First-principles data

PET-MAD-S 1.6 (machine-learned potential) gives PtBiS (P213) a V/N of 21.4 A^3/atom. r2SCAN gives Cd$_5$SeTe$_4$ (I$\bar{4}$m2, No. 119) an E$_f$ of -0.59 eV atom⁻¹. HSE06 predicts that MoWO$_6$ (R3m, No. 160) has a length of lattice vector a of 5.388 angstrom, a lattice parameter c of 13.35 angstrom, a density ρ of 5.577 g cm⁻³, a mean nearest-neighbour distance of 1.763 angstrom, a shortest Mo–neighbor distance in the first coordination shell of 1.753 angstrom and a longest Mo–neighbour distance in the first coordination sphere of 1.753 angstrom. HSE06 predicts that NiGeO$_2$ (P1, No. 1) (4 GPa) has a theoretical band gap E$_g$ of 0.73 eV.